Calculated properties

Task: estimate the PBEsol result for a (10-10) slab of ordered Hg0.5Zn0.5O in R-3m, #166 (5.5-Å-thick slab).
Answer: ionization potential (IP) 5.14 eV